[r2SCAN+rVV10] As2Ca2Sn (P4/mbm, tetragonal): nearest neighbours (Ca–As) = 2.91 Å, nearest neighbours (Sn–As) = 2.92 Å
[r2SCAN meta-GGA] AlCu11La (C2/m, monoclinic): nearest neighbours (Cu–Al) = 2.41 Å, nearest neighbours (Cu–Cu) = 2.41 Å, nearest neighbours (La–Cu) = 3.06 Å
[r2SCAN+rVV10] As4Ba4Si (P-43n, cubic): nearest neighbours (Si–As) = 2.40 Å, nearest neighbours (Ba–Si) = 3.33 Å
[r2SCAN meta-GGA] FeZnSb2 (P-3m1): nearest neighbours (Fe–Zn) = 2.59 Å, nearest neighbours (Fe–Sb) = 2.72 Å
[r2SCAN meta-GGA] Y2Rh3Ga9 (Cmcm): nearest neighbours (Rh–Ga) = 2.56 Å, nearest neighbours (Y–Ga) = 3.00 Å
[r2SCAN meta-GGA] BiInPd14 (P4/mmm, tetragonal): nearest neighbours (Pd–Pd) = 2.76 Å, nearest neighbours (Pd–In) = 2.81 Å, nearest neighbours (Pd–Bi) = 2.83 Å
[r2SCAN meta-GGA] O6PuRhSr (P-31c, trigonal): nearest neighbours (Rh–O) = 2.02 Å, nearest neighbours (Pu–O) = 2.03 Å, nearest neighbours (Sr–O) = 2.50 Å
[r2SCAN meta-GGA] AgRh5Sc6 (Immm, orthorhombic): nearest neighbours (Sc–Rh) = 2.76 Å, nearest neighbours (Sc–Ag) = 2.84 Å
[r2SCAN meta-GGA] NiSc (Cmcm, orthorhombic): nearest neighbours (Ni–Ni) = 2.52 Å, nearest neighbours (Sc–Ni) = 2.63 Å
[r2SCAN+rVV10] Ba3GeSe4 (Pm, monoclinic): nearest neighbours (Ge–Se) = 2.58 Å, nearest neighbours (Ba–Se) = 3.09 Å
[r2SCAN+rVV10] La3PuRb4Se8 (R-3m, rhombohedral): nearest neighbours (Pu–Se) = 2.97 Å, nearest neighbours (La–Se) = 3.02 Å, nearest neighbours (Rb–Se) = 3.44 Å
[r2SCAN+rVV10] AuBi3Se2 (P-3m1, trigonal): nearest neighbours (Bi–Au) = 2.85 Å, nearest neighbours (Bi–Se) = 2.86 Å
[r2SCAN+rVV10] K2PrErS4 (P2/m): nearest neighbours (Er–S) = 2.74 Å, nearest neighbours (Pr–S) = 2.85 Å, nearest neighbours (K–S) = 3.14 Å
[r2SCAN+rVV10] C16H24Br2N4O2S2 (P-1, triclinic): nearest neighbours (H–Br) = 2.27 Å
[r2SCAN meta-GGA] Li2O3Tc (C2/c, monoclinic): nearest neighbours (Tc–O) = 1.99 Å, nearest neighbours (Li–O) = 2.01 Å
[r2SCAN+rVV10] C14H10ClN3Pd (C2/c, monoclinic): nearest neighbours (C–H) = 1.08 Å, nearest neighbours (C–N) = 1.33 Å, nearest neighbours (Pd–N) = 1.88 Å, nearest neighbours (Pd–Cl) = 2.33 Å
[r2SCAN+rVV10] BiGdTe3 (R3m, rhombohedral): nearest neighbours (Gd–Te) = 3.02 Å, nearest neighbours (Bi–Te) = 3.04 Å
[r2SCAN+rVV10] AuFrNpTe3 (Cmcm, orthorhombic): nearest neighbours (Au–Te) = 2.74 Å, nearest neighbours (Np–Te) = 3.04 Å, nearest neighbours (Fr–Te) = 3.88 Å
[r2SCAN meta-GGA] CuGa5Hf (P4/mmm, tetragonal): nearest neighbours (Cu–Ga) = 2.49 Å, nearest neighbours (Ga–Ga) = 2.68 Å, nearest neighbours (Hf–Ga) = 2.87 Å
[r2SCAN meta-GGA] Ti3NbMn (C2/m): nearest neighbours (Ti–Mn) = 2.49 Å, nearest neighbours (Ti–Nb) = 2.85 Å
[r2SCAN+rVV10] H2I3La (C2/m, monoclinic): nearest neighbours (H–H) = 0.75 Å, nearest neighbours (La–I) = 3.18 Å
[r2SCAN meta-GGA] Rh5Sc6 (Immm, orthorhombic): nearest neighbours (Sc–Rh) = 2.75 Å
[r2SCAN meta-GGA] YRu2Zn3 (P6/mmm): nearest neighbours (Zn–Zn) = 2.58 Å, nearest neighbours (Ru–Zn) = 2.60 Å, nearest neighbours (Y–Ru) = 2.98 Å
[r2SCAN meta-GGA] Mg2AgAl (Cmcm): nearest neighbours (Al–Al) = 2.60 Å, nearest neighbours (Ag–Al) = 2.63 Å, nearest neighbours (Mg–Ag) = 2.76 Å